Calculated properties

tetragonal Pt2Ni3Al5 [P4/mmm], neutral missing Ni atom (v_Ni) (14-fold site), 40-atom cell by r²SCAN -> average DOS within approximately ±0.4 eV of the Fermi level 0.376 states/eV per atom
tetragonal Ti4ZnGa11 [P4mm], Ti-site Nb (Nb_Ti) (site 3 of 4), 12.5% Nb by HSE -> average DOS within approximately ±0.4 eV of the Fermi level 0.233 states/eV per atom
tetragonal MnNi5P [P4/mmm], neutral Ni antisite on the P site (Ni_P), 28-atom cell by HSE -> average DOS within approximately ±0.4 eV of the Fermi level 0.299 states/eV per atom, spin polarization near EF -12.39 %, total spin magnetic moment of the cell 26.27 Bohr magnetons, maximum spin magnetic moment on a single atom 4.046 Bohr magnetons
trigonal TiMn2S6 [P-3m1], S-site Cl (Cl_S) (site 2 of 3), 1 in 24 by r2SCAN+rVV10 -> average DOS within approximately ±0.4 eV of the Fermi level 0.212 states/eV per atom, spin polarization near EF 47.16 %, total spin magnetic moment of the cell 24.95 Bohr magnetons, maximum spin magnetic moment on a single atom 3.395 Bohr magnetons
monoclinic WMoS2Te2 [P2_1/m] by optPBE-vdW -> average DOS within approximately ±0.4 eV of the Fermi level 0.331 states/eV per atom
tetragonal VIr, Ir-site Sb (Sb_Ir), 1 in 16 by r²SCAN -> average DOS within approximately ±0.4 eV of the Fermi level 0.887 states/eV per atom
orthorhombic AuAg4Ga [Amm2] by vdW-DF2 -> average DOS within approximately ±0.4 eV of the Fermi level 0.277 states/eV per atom
Sr3Ga2GeSi [C2], As substituting for Ge, 1 in 5 by r²SCAN -> average DOS within approximately ±0.4 eV of the Fermi level 0.295 states/eV per atom
1T-SiTe2 [P-3m1], Al substituting for Si, 11.1% Al by LDA (remark: doubtful) -> average DOS within approximately ±0.4 eV of the Fermi level 0.424 states/eV per atom
trigonal CaZnGe [P31m] by LDA -> average DOS within approximately ±0.4 eV of the Fermi level 0.169 states/eV per atom
CrB-type ScSi, Si-site Be (Be_Si), 3.12% Be by r²SCAN -> average DOS within approximately ±0.4 eV of the Fermi level 0.497 states/eV per atom
trigonal Hf2TaS2Se4 [P3m1], neutral Ta antisite on the Hf site (Ta_Hf) (next to 3 S and 3 Se), 36-atom cell by HSE06+D3(BJ) -> average DOS within approximately ±0.4 eV of the Fermi level 0.291 states/eV per atom
rhombohedral In3AlPSb3 [R3m], Sb-site Bi (Bi_Sb) (next to 1 Al and 3 In), 8.33% Bi by SCAN+rVV10 -> average DOS within approximately ±0.4 eV of the Fermi level 0.059 states/eV per atom
tetragonal CrAl3 [I4/mmm], Cr-site Mn (Mn_Cr), 1 in 8 by HISS -> average DOS within approximately ±0.4 eV of the Fermi level 0.205 states/eV per atom, spin polarization near EF -2.26 %, total spin magnetic moment of the cell 0.123 Bohr magnetons, maximum spin magnetic moment on a single atom 4.046 Bohr magnetons
tetragonal BaRhPtIn2 [P4/nmm], neutral missing Rh atom (v_Rh), 30-atom cell by r2SCAN+SOC -> average DOS within approximately ±0.4 eV of the Fermi level 0.503 states/eV per atom
TiHfTaSe6 [P3m1], neutral Se vacancy (site 2 of 6), 36-atom cell by r2SCAN+rVV10+SOC -> average DOS within approximately ±0.4 eV of the Fermi level 0.427 states/eV per atom
hexagonal Nb2Mn3Rh [P6_3/mmc], Rh-site Ru (Ru_Rh), 1 in 6 by r²SCAN -> average DOS within approximately ±0.4 eV of the Fermi level 1.042 states/eV per atom
monoclinic Mg19AlPd8Cu4 [Cm] by LDA -> average DOS within approximately ±0.4 eV of the Fermi level 0.338 states/eV per atom
orthorhombic Hf2Zn3Ga [Pmm2], Zn-site Sn (Sn_Zn) (next to 2 Ga and 1 Zn), 1 in 18 by HSE -> average DOS within approximately ±0.4 eV of the Fermi level 0.323 states/eV per atom
MgRuFeP2 [I-4m2], neutral Ru vacancy, 25-atom cell by LDA -> average DOS within approximately ±0.4 eV of the Fermi level 0.589 states/eV per atom
rhombohedral Pt2CuZn [R-3m], neutral missing Zn atom (v_Zn), 36-atom cell by BEEF-vdW -> average DOS within approximately ±0.4 eV of the Fermi level 0.466 states/eV per atom
hexagonal NbAu2 [P6/mmm], Nb-site Cr (Cr_Nb), 1 in 9 by GGA-PBEsol -> average DOS within approximately ±0.4 eV of the Fermi level 0.427 states/eV per atom, spin polarization near EF 16.21 %, total spin magnetic moment of the cell 2.947 Bohr magnetons, maximum spin magnetic moment on a single atom 3.239 Bohr magnetons
monoclinic Sc6Te3SeS2 [C2/m] by GGA-PBEsol -> average DOS within approximately ±0.4 eV of the Fermi level 0.472 states/eV per atom
hexagonal ScNi7 [P-6m2], Ni-site Fe (Fe_Ni) (site 3 of 3), 1 in 21 by HSE -> average DOS within approximately ±0.4 eV of the Fermi level 0.300 states/eV per atom, spin polarization near EF -31.57 %, total spin magnetic moment of the cell 14.86 Bohr magnetons, maximum spin magnetic moment on a single atom 3.315 Bohr magnetons
hexagonal NiCu15 [P-6m2], neutral missing Cu atom (v_Cu) (site 2 of 5), 48-atom cell by BEEF-vdW -> average DOS within approximately ±0.4 eV of the Fermi level 0.355 states/eV per atom
rhombohedral Y3N2 [R-3m], neutral N self-interstitial (N_i), 35-atom cell by HSE12s -> average DOS within approximately ±0.4 eV of the Fermi level 0.433 states/eV per atom
trigonal Si3CGe2 [P3m1], neutral missing Ge atom (v_Ge) (site 1 of 2), 24-atom cell by GGA-PBEsol -> average DOS within approximately ±0.4 eV of the Fermi level 0.251 states/eV per atom
Heusler NbNi2Sn, neutral missing Ni atom (v_Ni), 32-atom cell by HSE -> average DOS within approximately ±0.4 eV of the Fermi level 0.384 states/eV per atom
Co7Cu [R-3m] by r²SCAN -> average DOS within approximately ±0.4 eV of the Fermi level 0.725 states/eV per atom, spin polarization near EF -64.46 %, maximum spin magnetic moment on a single atom 1.914 Bohr magnetons
orthorhombic Ti2CoNi3Al10 [Amm2] by GGA-PBEsol -> average DOS within approximately ±0.4 eV of the Fermi level 0.373 states/eV per atom, maximum zone-centre vibrational frequency of the computational cell 422.6 cm^-1, formation energy referenced to the I4/mmm phases of TiNi2Al5 and TiCo2Al5 -0.77 meV per atom
tetragonal WFePd6 [P4/mmm], neutral missing Pd atom (v_Pd) (next to 4 Fe and 8 Pd), 32-atom cell by HSE -> average DOS within approximately ±0.4 eV of the Fermi level 0.322 states/eV per atom, spin polarization near EF 16.52 %, total spin magnetic moment of the cell 17.21 Bohr magnetons, maximum spin magnetic moment on a single atom 3.675 Bohr magnetons
tetragonal TiPd2 [I4/mmm], Pd-site Fe (Fe_Pd), 1 in 18 by GGA-PBEsol -> average DOS within approximately ±0.4 eV of the Fermi level 0.731 states/eV per atom, spin polarization near EF -10.91 %, total spin magnetic moment of the cell 2.277 Bohr magnetons, maximum spin magnetic moment on a single atom 2.339 Bohr magnetons